| crystal | space group | method | result |
|---|---|---|---|
| Sc2CSe | No. 194 | r²SCAN | electron occupation of the 3d subshell per scandium atom 1.7; electron occupation of the 2p subshell per carbon atom 3.6; occupied C 2p band center relative to the Fermi level -1.83 eV; electron occupation of the 4p subshell per selenium atom 4.8; occupied Se 4p band center relative to the Fermi level -3.59 eV |
| La3Cu2Al7 | No. 166 | r²SCAN | electron occupation of the 5d subshell per lanthanum atom 2.4; occupied La 5d band center relative to the Fermi level -2.07 eV; electron occupation of the 4f subshell per lanthanum atom 0.2; occupied La 4f band center relative to the Fermi level -1.44 eV; electron occupation of the 3d subshell per copper atom 9.7; occupied Cu 3d band center relative to the Fermi level -3.58 eV |